Calculated properties

With r2SCAN+rVV10, we obtain for orthorhombic barium scandium aluminum selenide (Ba₂ScAlSe₅) (space group Cmc2₁) a minimum aluminum–selenium bond distance d_min of 2.33 angstrom, a minimum scandium–selenium bond distance d_min of 2.59 angstrom and a minimum barium–selenium bond distance d_min of 3.20 angstrom. With r²SCAN, we obtain for monoclinic Y₄PtTeS₂ (space group P2/m) a minimum yttrium–sulfur bond distance d_min of 2.74 angstrom, a minimum yttrium–platinum bond distance d_min of 2.84 angstrom and a minimum yttrium–tellurium bond distance d_min of 3.02 angstrom. With r²SCAN, we obtain for monoclinic germanium dioxide (GeO₂) (space group C2/m) a minimum germanium–oxygen bond distance d_min of 1.88 angstrom. With r²SCAN, we obtain for ZrFeGe2 (space group Pbam) a minimum iron–germanium bond distance d_min of 2.45 angstrom, a shortest Ge–Ge bond length of 2.49 angstrom and a minimum zirconium–germanium bond distance d_min of 2.76 angstrom. Calculations on PdSiSe3 (space group C2/m) with r2SCAN+rVV10 yield a minimum silicon–selenium bond distance d_min of 2.28 angstrom and a minimum palladium–selenium bond distance d_min of 2.45 angstrom. With r²SCAN, we obtain for Ti5Sn3N (space group P63/mcm) a minimum titanium–nitrogen bond distance d_min of 2.16 angstrom, a shortest Ti–Ti bond length of 2.71 angstrom and a minimum titanium–tin bond distance d_min of 2.79 angstrom. With r²SCAN, we obtain for cubic Nb-Rh compound Nb₃Rh (space group Pm-3n) a shortest Nb–Nb bond length of 2.57 angstrom and a minimum niobium–rhodium bond distance d_min of 2.88 angstrom. With r²SCAN, we obtain for orthorhombic La-Ni-Au compound La₅Ni₂Au₂ (space group Cmce) a shortest Ni–Ni bond length of 2.61 angstrom, a minimum lanthanum–nickel bond distance d_min of 2.79 angstrom and a minimum lanthanum–gold bond distance d_min of 3.14 angstrom. Calculations on monoclinic chromium tantalum molybdenum oxide (CrTaMoO₆) (space group C2/c) with r2SCAN+U yield a minimum tantalum–oxygen bond distance d_min of 1.94 angstrom, a minimum chromium–oxygen bond distance d_min of 1.98 angstrom and a minimum molybdenum–oxygen bond distance d_min of 2.03 angstrom. Calculations on monoclinic indium aluminum sulfide (In₃Al₁₃S₂₁) (space group Cm) with r²SCAN yield a minimum aluminum–sulfur bond distance d_min of 2.17 angstrom and a minimum indium–sulfur bond distance d_min of 2.96 angstrom. Calculations on Cu3Ni(OH)6Br2 (space group R-3m) with r2SCAN+U yield a minimum oxygen–hydrogen bond distance d_min of 0.97 angstrom, a minimum copper–oxygen bond distance d_min of 2.00 angstrom, a minimum nickel–oxygen bond distance d_min of 2.10 angstrom and a minimum hydrogen–bromine bond distance d_min of 2.18 angstrom. With r²SCAN, we obtain for tetragonal titanium niobium boride (TiNbB₄) (space group I-4m2) a shortest B–B bond length of 1.74 angstrom, a minimum titanium–boron bond distance d_min of 2.36 angstrom and a minimum niobium–boron bond distance d_min of 2.39 angstrom.